First-principles data

bare Ru(0001) surface, band of the symmetric N-C stretch of CH3 bonded to N (one mode per cell) at the reacting site after the step SiMe3* → SiMe2* + Me* (earlier: SiMe3(NMe2) dissociates at its bond to NMe2), A_cell = 1.0 nm²; PBEsol (remark: not checked against measurements; the product may have lower forms); infrared band strength per cell for out-of-plane polarisation 3.3 km/mol
the aqueous cleavage of the Ti-O bond of Ti(OH)F2-OTi(OH)3 (a cluster model of TiO2) by HCl, 3 further explicit waters, etchant at 1 mol/L, its parts already together, a path on which the metal first binds the new group; ωB97M-V/SMD//B3LYP-D4 (remark: this method missed its lab check; the change with temperature is unreliable; the vibrations don't confirm a saddle; the metal has fewer neighbors than in many solids, so may react far more easily than its film; the metal may hold too few waters; ωB97M-V's barriers on metals are below measured ones; forms with a further bridge, which can be much lower, were left out); Gibbs energy of activation at 80 °C taken as the largest increase from the reactants or any preceding minimum on or off the reaction path 48.3 kJ mol⁻¹; log10 of the reaction rate per bond in 1/s from the Eyring equation at 80 °C with the preassociated etchant complex at 1 M 5.7
hydrogen at an interstitial site near the junction of orthorhombic-phase Hf0.5Zr0.5O2(100) and amorphous Al2O3, 3.6 Å into the amorphous Al2O3 from interface 1, bonded to 1 O at charge +1, bonded to 2 Al at charge -1, Fermi level at the VBM of orthorhombic Hf0.5Zr0.5O2, against H2 molecules; HSE06 (remark: one site in one model; includes a wider rearrangement of the stack; not checked against measurements); E^f (q = +1) -3.13 eV
reaction Al(acac)Cl2* → AlCl2* + acac* on Al/Cu-terminated η2-CuAl(001) (axes b < c < a), acac: acetylacetonate; harmonic transition-state theory on optB88-vdW//rev-vdW-DF2 (remark: the same calculation in rev-vdW-DF2 missed its lab check on barriers; the saddle has no imaginary mode on a rigid slab; the barrier may be too low, as DFT didn't follow the whole path); log10 kf(200 °C) in s⁻¹ -3.0; log10 kf(300 °C) in s⁻¹ -0.2; log10 kf(400 °C) in s⁻¹ 1.9; 300 °C reverse rate constant per site at unit coverages, log10(k/s⁻¹) 6.4; log10 of the reactive sticking probability at 300 °C 0.0
zinc-blende cadmium telluride (space group #216), P-vacancy pair (PTe–VTe), in the q = +1 charge state; r2SCAN; Q_Cd (Bader, single atom at r = 5.7 Å from the defect centre) 0.57 e; ⟨q_Bader⟩ over 2 Te atoms at 6.0 Å from the defect centre -0.60 e; ⟨q_Bader⟩ over 2 Te atoms at 6.1 Å from the defect centre -0.60 e; ⟨q_Bader⟩ over 4 Te atoms at 6.2 Å from the defect centre -0.59 e; Q_Te (Bader, single atom at r = 6.9 Å from the defect centre) -0.59 e; Q_Te (Bader, single atom at r = 7.0 Å from the defect centre) -0.59 e
Al7BN8 (space group #8), Cr replacing B (CrB), ordered alloy, chemical potentials referenced to the elemental phases; rev-vdW-DF2 with HSE06 band edges (remark: not checked against measurements); defect formation energy with EF halfway between the VBM and CBM 0.90 eV; energetically most favorable charge state, Fermi level halfway between VBM and CBM 1 e
hydroxyl-terminated wurtzite ZnO(0001) with bridging OH at a surface density of 5.6 nm⁻², surface Zn atom (bonded to 4 O, and to Cl of the adsorbate; 1.0 Å below the adsorbate-free surface's top heavy atom) beside intact adsorbed BCl3, adsorbate coverage of 0.92 per nm²; HSE06 ΔSCF on r2SCAN+rVV10 geometries (remark: its lab check passed, but had no case like this; the slab has an unscreened polarization field; the slab's own field lowers the top's lines by roughly 0.2 eV against the substrate's; its calibration, in a metal, may not carry over; at best metastable, as a reacted form is lower; a bond of the surface opens); Zn 2p3/2 BE (vs. E_vac of the adsorbate-free surface, one-point calibration to experiment) 1024.14 eV
amorphous 4:2:3 indium-gallium-zinc oxide, In atom (bonded to 5 O; 3.05 Å from the defect) at an O vacancy holding one H (charge -1; as H on metal; the missing O was bonded to 1 In, 1 Ga and 2 Zn; nearest metals Zn at 1.6 Å, Ga at 1.7 Å, Zn at 2.0 Å, In at 2.6 Å and Zn at 3.2 Å); r2SCAN (remark: not checked against measurements; a learned potential made the glass; it may ionize in a larger cell; metals trap two of the electrons, and in HSE06 such forms are almost never as stable as charge +1; without the cell's charged background, about 0.2 eV higher per unit of positive charge; with the core hole its sign may differ); initial-state contribution to the In 1s binding energy shift from the average over In atoms in the defect-free film 0.00 eV; initial-state contribution to the In 1s binding energy shift, referenced to the same atom with no defect present 0.05 eV
MIM structure with a monoclinic ZrO2(010) dielectric, TiN(001) electrodes and 5.5 × 10¹⁴ cm⁻² of excess O, N atom (bonded to 6 Ti at 2.10 to 2.20 Å; 2.9 Å from the defect's centre; 4.3 Å into the electrode from the electrode's other outer plane) at O on N's site (4.3 Å into the electrode from the electrode's outer plane) in a stack; r2SCAN ΔSCF (remark: atoms' shifts narrowly missed their lab check; one small model of the interface); N 1s CEBE (zero at EF, scale calibrated to one measured line) 397.13 eV; N 1s BE shift vs. the mean BE inside the defect-free electrode -0.05 eV
wurtzite gallium nitride (space group #186), B-Zn pair (BGa–ZnGa), charge 0, spin 1/2, about C1 symmetry, nucleus: N with 4 Ga at 1.94 to 1.96 Å, 2.98 Å from the atom with the most spin; r2SCAN on HSE06 geometries; ¹⁴N NQCC -0.14 MHz; Voronoi spin population of the atom 0.052 electrons
α-cristobalite SiO2(101) with 4.9 single silanols per nm², etch step (*O)SiF(CH3)2 + HCl(g) → *OH + SiClF(CH3)2(g) (HCl breaking the last Si-O back bond), 1.63 nm² cell; rev-vdW-DF2//r2SCAN+rVV10 (remark: not checked against measurements); adsorption energy E_ads before reaction (negative = exothermic) -0.36 eV; reaction energy from separated reactants to separated products 0.40 eV; energy of the adsorbed products relative to the separated reactants -0.06 eV; desorption energy E_des of the volatile product 0.45 eV
N vacancy with added O near the interface of Si3N4 on the polar faces of Al0.25Ga0.75N, amorphous Si3N4 on Al0.25Ga0.75N(000-1) (N face), interface no. 2, 1.4 Å from the interface into the Si3N4; TASK (remark: one site in one model; the same calculation in HSE06 missed its lab check); E(+1/-1) − EV, with EV of Al0.25Ga0.75N 2.87 eV
Al4AsSb3 (space group #215), O replacing Sb (OSb), ordered alloy, under the most favorable growth conditions for the defect, Δμ_O = -5.61 eV and Δμ_Sb = -0.48 eV relative to the elemental phases; r2SCAN+rVV10 with HSE06 band edges (remark: not checked against measurements); formation energy in the +1 charge state with the Fermi level at the valence band maximum 2.73 eV; formation energy in the 0 charge state with the Fermi level at the valence band maximum 3.46 eV; formation energy in the -1 charge state with the Fermi level at the valence band maximum 3.98 eV; defect formation energy with EF halfway between the VBM and CBM 3.26 eV
non-crystalline In-Ga oxide of metal composition In:Ga = 2:1, O atom (bonded to 1 In and 2 Ga; 2.70 Å from the defect) at an O vacancy holding one H (charge +1; as H on metal; the missing O was bonded to 4 In; nearest metals In at 2.2 Å, In at 2.2 Å, In at 2.4 Å, In at 2.6 Å and In at 3.6 Å); r2SCAN (remark: such values missed their lab check; a learned potential made the glass); oxygen-17 quadrupolar coupling C_Q 5.51 MHz; η (EFG) 0.55
MgO (space group Fm-3m), S on O's site, charge +1, spin 1/2, about D2h symmetry, nucleus: S with 6 Mg at 2.31 to 2.33 Å, part of the defect and with the most spin; r2SCAN on HSE06 geometries (remark: the isotropic part lacks core polarization); ³³S hfcc a_iso 24.1 MHz; b(³³S) [A∥ = a + 2b] 44.3 MHz
N2 on a Si(100)-(2×1) slab whose dimer atoms each carry one F, adsorbed without dissociation, 0.85/nm²; r2SCAN+rVV10 (remark: not checked against measurements); adsorbate binding energy Eb (more negative = stronger binding) -0.18 eV